Computed values

Ta2N [P-31m], neutral N vacancy (site 1 of 2), 27-atom cell by LDA => DOS within ~0.4 eV of E_F 0.464 states/eV per atom
ordered In0.5Ga0.5Te [No. 123], point defect Pb_In, 12.5% Pb doping by r2SCAN => DOS within ~0.4 eV of E_F 0.388 states/eV per atom